Simulation summary

At the r²SCAN+rVV10 level, Ga2PaBr6 (space group R-3) shows a net magnetization of 0.038 T.
According to r²SCAN+rVV10, ZrMgBa2S5 (space group Cmc21) has a hole effective mass along b of 0.80 m_0, an effective hole mass along the crystallographic c axis of 1.9 m_0 and a hole effective mass along a of 2.6 m_0.
According to r²SCAN+rVV10, chromium phosphorus tetrasulfide (space group C2/m) has an in-plane electron effective mass of 0.82 m_0, a density-of-states mass of conduction electrons of 1.5 m_0, a Nc at 300 K of 4.4e+19 cm^-3, an energy separation to the next conduction band of the same spin of 0.14 eV, a valence-band hole effective mass of 1.7 m_0 and an in-plane effective mass of holes of 1.1 m_0.
At the DFT (r2SCAN) level, InRhLa (space group P-62m) shows a ρλ along the worst axis of 23.2 ×10⁻¹⁶ Ω m².
According to DFT (r2SCAN), PtNi (space group R-3m) has a lightness (L*) of 87, a colour parameter a* of 0.00, a b* of 3 and a chroma in the CIE L*a*b* colour space of 3.
According to DFT (r2SCAN), IrCoSc2 (space group P4/mmm) has a D(EF) with spin-orbit interaction of 0.25 per eV per atom and a cohesive energy per atom with spin-orbit coupling (SOC) of 5.48 eV per atom.
According to DFT (r2SCAN), Co4HfY (space group F-43m) has a D(EF) with spin-orbit interaction of 0.79 per eV per atom and a cohesive energy per atom with spin-orbit coupling (SOC) of 4.90 eV per atom.
According to r²SCAN shifted to the HSE06 gap, fluorcaphite (SrCa4P3O12F) has a direct absorption edge (α = 1 μm⁻¹) of 8.23 eV, a calculated absorption onset energy minus bandgap of 0.75 eV, a direct absorption edge (α = 10 μm⁻¹) of 8.55 eV, an α at 589 nm (direct transitions only) of 0.00 per μm and a limiting efficiency of a 0.5-micrometre-thick solar cell based on the direct absorption spectrum of 0.0 %.
At the DFT (r2SCAN) level, U2N3 (space group P-3m1) shows a lightness (L*) of 63, a colour parameter a* of -3, a b* of -8 and a chroma in the CIE L*a*b* colour space of 8.
According to DFT (r2SCAN), SnAu2Y2 (space group P42/mnm) has a volume-normalised absorption cross-section of a small spherical particle in water over 400–700 nm of 17 μm²/μm³ and a volume-normalised absorption cross-section of a small spherical particle in water over 700–1350 nm of 4.1 μm²/μm³.
At the DFT (r2SCAN) level, NiMoWP3 (space group C2/m) shows an ε2 at 3 eV excluding the intraband (Drude) term of 14 and an ε2 at 5 eV excluding the intraband (Drude) term of 13.
According to DFT (r2SCAN), In3PtCa3Ge2 (space group P-62m) has a principal component of the electric field gradient at the calcium site of 0.74 ×10²¹ V/m², a Ca-site field-gradient asymmetry parameter of 0.36, a size of the Ca NMR quadrupolar coupling CQ of 0.732 MHz, a highest-frequency Ca NQR line of 0.155 MHz, a principal component of the electric field gradient at the indium site of -9.92 ×10²¹ V/m² and an In-site field-gradient asymmetry parameter of 0.42.